DFT results

According to DFT-PBEsol, the (100) surface of NaLaTiO4 (P4/nmm) (3.7 Å film) has an E_vac − E_CBM of 2.1 eV. At the DFT (LDA) level, the (010) surface of Ag2PdF4 (P21/c) (4.4 Å film) shows an E_vac − E_CBM of 5.7 eV. At the DFT-HSE06 level, orthorhombic BiIn₂IrO₈(010) (#65) (10.4 Å film) (remark: not the ground state) shows an E_vac − E_CBM of 6.1 eV. At the DFT-PBEsol level, monoclinic GaInS₂Se(010) (#8) (5.7 Å film) shows an E_vac − E_CBM of 4.2 eV. At the HSE03 level, tetragonal MgSSe₂Zn₂(100) (#119) (7.9 Å film) shows an E_vac − E_CBM of 3.4 eV. At the HSE12s level, rhombohedral Cl₆CsRe(112̄0) (#148) (9.3 Å film) (remark: doubtful: this k-mesh is coarse for a metal) shows an E_vac − E_CBM of 6.3 eV. At the DFT-HSE06 level, monoclinic AlBiTe₃(010) (#11) (12.4 Å film) shows an E_vac − E_CBM of 3.9 eV. According to DFT-PBEsol, a (001) thin film of NaP (sodium monophosphide) (about 10 Å thick, with K for the outermost Na) has an E_vac − E_CBM of 0.9 eV. According to DFT-HSE06, a (100) thin film of MgSnN₂ (magnesium tin nitride) (about 9 Å thick ({10-10} on the underlying hexagonal axes)) has an E_vac − E_CBM of 4.2 eV. According to AM05, orthorhombic BiCaNa₃Sb₂Sr₂(010) (#38) (13.9 Å film) has an E_vac − E_CBM of 1.4 eV. According to DFT-PBEsol, the (11-20) surface of PbCd2STe2 (P3m1) (11.7 Å film) has an E_vac − E_CBM of 3.5 eV. At the DFT-HSE06 level, rhombohedral Cs₅CuSb₂(101̄0) (#166) (9.2 Å film) (remark: doubtful: the k-mesh, or the interpolation on it, may be too coarse) shows an E_vac − E_CBM of 1.4 eV. At the MGGAC level, the (10-11) surface of HfAuN (R-3m) (12.1 Å film) (remark: doubtful: the cells may differ in a second way, such as a distortion that only some of them made, so their differences needn't come from the stated change) shows an E_vac − E_CBM of 4.3 eV. At the vdW-DF2 level, the (010) face of monoclinic Lu₂Si₂O₇ (lutetium disilicate) (#14) (5.3 Å film) shows an E_vac − E_CBM of 3.6 eV. According to DFT-PBEsol, the (11-20) surface of Cd5S4Se (R-3m) (7.7 Å film) has an E_vac − E_CBM of 4.9 eV. According to optPBE-vdW, monoclinic IrPTe(001) (#14) (12.1 Å film) has an E_vac − E_CBM of 4.8 eV.